Simulation summary

Q: What does LAK on r²SCAN geometries give for a Zn atom (bonded to 4 O; 2.88 Å from the defect) at interstitial H (charge +1; as a hydroxyl; nearest metals Ga at 2.4 Å, Ga at 2.6 Å, Zn at 2.7 Å, Zn at 2.9 Å and In at 3.2 Å) in underdense amorphous InGaZnO4 of density 4.75 g/cm³ (remark: such values missed their lab check; a learned potential made the glass)?
A: The QCC C_Q for Zn-67 is -26.0 MHz.